YB2C in Pbam by r2SCAN → absorptive part ε2 of the interband dielectric function averaged from 800 to 2500 nm 16
Au8GaAl2 in C2/m by r2SCAN → absorptive part ε2 of the interband dielectric function averaged from 800 to 2500 nm 49
Pt9AuAl2 in P4/mmm by r2SCAN → absorptive part ε2 of the interband dielectric function averaged from 800 to 2500 nm 46
Hf6Ge2B in P-62m by r2SCAN → absorptive part ε2 of the interband dielectric function averaged from 800 to 2500 nm 23
Ti2NbAs2 in P4/mbm by r2SCAN → absorptive part ε2 of the interband dielectric function averaged from 800 to 2500 nm 41
La2RhPtZn4 in Amm2 by r2SCAN → absorptive part ε2 of the interband dielectric function averaged from 800 to 2500 nm 29
BaCuAl2 in Cmcm by r2SCAN → absorptive part ε2 of the interband dielectric function averaged from 800 to 2500 nm 21
NbNiCu in P-6m2 by r2SCAN → absorptive part ε2 of the interband dielectric function averaged from 800 to 2500 nm 27
Pt5SiAs in P4/mmm by r2SCAN → absorptive part ε2 of the interband dielectric function averaged from 800 to 2500 nm 42
LaAgSn in P-6m2 by r2SCAN → absorptive part ε2 of the interband dielectric function averaged from 800 to 2500 nm 20
Sc2GeSe in R-3m by r2SCAN → absorptive part ε2 of the interband dielectric function averaged from 800 to 2500 nm 15
Ca3RhAl3Si2 in P-62m by r2SCAN → absorptive part ε2 of the interband dielectric function averaged from 800 to 2500 nm 17